DFT results

| compound | case | theory | remark | Ru-C distance in the transition state (breaking bond) [Å] | magnitude of the transition state's imaginary frequency (rigid slab) [cm-1] | net Bader charge on the adsorbate in the transition state [e] | zero-point correction to the forward barrier [eV] |
|---|---|---|---|---|---|---|---|
| reaction Ru(EtCp)(dmpd)* → Ru(EtCp)* + dmpd* on Ru(10-15) precovered with 5.9 NH per nm² | 1.69 nm² cell, dmpd: 2,4-dimethylpentadienyl | rev-vdW-DF2 | the layer rearranges into a higher form than its reference, and a lower one may exist; the search may have missed a lower arrangement of the layer | 3.23 | 30 | -0.44 | 0.00 |